a-InGaZnO4 at a low density of 5.24 g/cm³, nearest metal to an H on metal at interstitial H (charge -1); LAK ΔSCF on r²SCAN geometries (remark: not checked against measurements; a learned potential made the glass; some sites aren't minima in HSE06; some sites include a lasting rearrangement of the glass; most sites probably have a lower form); scatter (1σ) of the core-level Zn 2p binding-energy shift (over 12 sites where that is Zn) 0.34 eV